Simulation summary

formula  space group  method  spin polarization of the current (negative for minority spin) [%]  minimum directional plasma frequency [eV]  largest plasma energy ħω_p along any direction [eV]  resistivity scaling figure of merit ρ0 × λ [10⁻¹⁶ Ω m²]  ρλ figure of merit along the optimum axis [10⁻¹⁶ Ω m²]  ρλ along the worst axis [10⁻¹⁶ Ω m²]
orthorhombic TiNiAl  Imma, No. 74  r²SCAN  -23  3.30  4.03  12.5  10.9  14.3
rhombohedral ScHf3Al8  R3m, No. 160  r²SCAN  0.00  2.47  2.55  28.7  28.2  28.9
monoclinic W2OsRh3  P2/c, No. 13  r²SCAN  0.00  3.86  4.74  11.7  10.4  15.0
cubic HfNi4Zn  F-43m, No. 216  r²SCAN  0.00  3.52  3.52  12.1  12.1  12.1